Computed values

When H in place of one Pt atom 1.0 Å below the Si-terminated PtSi(011) surface (axes b < a < c, H sits at the side of the vacancy, whose formation is included) is calculated with BEEF-vdW on rescaled rev-vdW-DF2 geometries (remark: the same calculation in rev-vdW-DF2 missed its lab check on pure metals; metastable, as the impurity lies lower away from the site), the substitution energy of H for Pt, H from gaseous ½ H2, Pt returned to solid Pt is 1.94 eV and the energy change on moving the impurity to this site from an equivalent site 4.0 Å below the surface is -0.41 eV.
When In on one top-plane N site of the N-terminated ε-TaN(10-11) surface (In moves off-site on relaxation) is calculated with r²SCAN+rVV10 on rescaled rev-vdW-DF2 geometries (remark: the same calculation in rev-vdW-DF2 missed its lab check on pure metals; metastable, as the impurity lies lower away from the site), the replacement energy of N by In (In from InH3 gas − 3/2 H2, N to NH3 gas − 3/2 H2) is -0.17 eV.
We ran r²SCAN+rVV10 on rescaled rev-vdW-DF2 geometries on a single Zr_Ru defect on a site 2.3 Å under the stepped (10-15) surface of Ru (remark: the same calculation in rev-vdW-DF2 missed its lab check on pure metals) and found that its Zr-for-Ru substitution energy vs. solid zirconium and ruthenium is -0.90 eV and its energy change on moving the impurity to this site from an equivalent site 3.9 Å below the surface is -0.25 eV.
We ran BEEF-vdW on rescaled rev-vdW-DF2 geometries on Nb_Ni in NiAl(100) (Al-terminated, site depth 1.4 Å) (remark: the same calculation in rev-vdW-DF2 missed its lab check on pure metals; the clean slab may be magnetic; metastable, as a structure with a displaced host atom lies lower) and found that its Nb-for-Ni substitutional energy E_subst (reference states: pure solid Nb, pure ferromagnetic solid Ni) is 1.48 eV.
We ran r²SCAN on Nb_W substitutional defect in amorphous W64B20N16 (averaged over sites) (remark: not checked against measurements; a learned potential made the glass) and found that its substitutional formation energy referenced to bulk Nb and bulk W is -0.58 eV.
When one scandium atom incorporated on the titanium sublattice of C54-type TiSi2 at 4.7 Å below the silicon-terminated (111) face (a < b < c setting) is calculated with r²SCAN+rVV10 on rescaled rev-vdW-DF2 geometries (remark: the same calculation in rev-vdW-DF2 missed its lab check on pure metals; the clean surface is partly reconstructed), the Sc-for-Ti substitution energy vs. solid scandium and titanium is 0.78 eV.
When Pd in place of one Rh atom 1.2 Å below the Rh(110) surface is calculated with RPBE on rescaled rev-vdW-DF2 geometries (remark: the same calculation in rev-vdW-DF2 missed its lab check on pure metals), the Pd-for-Rh substitution energy vs. solid palladium and rhodium is 0.20 eV and the energy change on moving the impurity to this site from an equivalent site 5.2 Å below the surface is -0.09 eV.
When Sc_Si in NiSi2(111) (Si termination, depth 4.6 Å) is calculated with RPBE on rescaled rev-vdW-DF2 geometries (remark: the same calculation in rev-vdW-DF2 missed its lab check on pure metals), the Sc-for-Si substitution energy vs. solid scandium and silicon is -0.49 eV.
We ran r²SCAN+rVV10 on rescaled rev-vdW-DF2 geometries on Rh in place of one Ru atom in the top plane of the Al/Ru-terminated RuAl(110) surface (remark: the same calculation in rev-vdW-DF2 missed its lab check on pure metals; the slab may have a lower magnetic state) and found that its Rh-for-Ru substitution energy vs. solid rhodium and ruthenium is -1.16 eV and its energy change on moving the impurity to this site from an equivalent site 4.2 Å below the surface is -0.10 eV.
When rhodium replacing one silicon atom in the outermost layer of the (210) surface of TiSi terminated by silicon and titanium (axes b < c < a) is calculated with RPBE on rescaled rev-vdW-DF2 geometries (remark: the same calculation in rev-vdW-DF2 missed its lab check on pure metals), the Rh-for-Si substitution energy vs. solid rhodium and silicon is 0.94 eV and the energy change on moving the impurity to this site from an equivalent site 5.0 Å below the surface is 0.09 eV.
When Cu substituted for one Ti atom 2.2 Å below the TiN(100) surface is calculated with BEEF-vdW on rescaled rev-vdW-DF2 geometries (remark: the same calculation in rev-vdW-DF2 missed its lab check on pure metals), the Cu-for-Ti substitution energy vs. solid copper and titanium is 4.16 eV and the energy change on moving the impurity to this site from an equivalent site 4.2 Å below the surface is -0.36 eV.
When Ga on Zr's site in amorphous ZrB2 (mean over sites) is calculated with RPBE on r²SCAN geometries (remark: not checked against measurements; a learned potential made the glass), the substitutional formation energy referenced to bulk Ga and bulk Zr is 2.57 eV.
When substitutional Mg at the Ti site 3.8 Å below the Si/Ti-terminated Ti5Si3(0001) surface is calculated with r²SCAN+rVV10 on rescaled rev-vdW-DF2 geometries (remark: the same calculation in rev-vdW-DF2 missed its lab check on pure metals; the slab may have a lower magnetic state), the Mg-for-Ti substitution energy vs. solid magnesium and titanium is 1.69 eV.
We ran BEEF-vdW on rescaled rev-vdW-DF2 geometries on substitutional Sb at the Ni site 3.3 Å below the Ni/Si-terminated NiSi(010) surface (lattice parameters b < a < c) (remark: the same calculation in rev-vdW-DF2 missed its lab check on pure metals; metastable, as a structure with a displaced host atom lies over 1 eV lower) and found that its Sb-for-Ni substitutional energy with μ(Sb) = E(SbH3, gas) − (3/2)E(H2, gas) and μ(Ni) = E(FM bulk Ni) per atom is 2.91 eV and its energy change on moving the impurity to this site from an equivalent site 5.0 Å below the surface is -0.17 eV.
We ran BEEF-vdW on rescaled rev-vdW-DF2 geometries on H_Si in TaSi2(10-12) (Si termination, depth 4.2 Å) (H at the vacancy edge, cost of creating the vacancy included) (remark: the same calculation in rev-vdW-DF2 missed its lab check on pure metals) and found that its substitution energy of H for Si, H from gaseous ½ H2, Si returned to solid Si is 2.60 eV.
When a substitutional Zr atom in the top layer of W(110) is calculated with RPBE on rescaled rev-vdW-DF2 geometries (remark: the same calculation in rev-vdW-DF2 missed its lab check on pure metals), the Zr-for-W substitution energy vs. solid zirconium and tungsten is -1.12 eV and the energy change on moving the impurity to this site from an equivalent site 4.4 Å below the surface is -1.13 eV.